Crystal & Symmetry & Theory & Calculated band gap E$_{g}$ [eV] \\
\hline
SnGeTi₄O₁₂ & No. 5 & vdW-DF-cx & 3.26 \\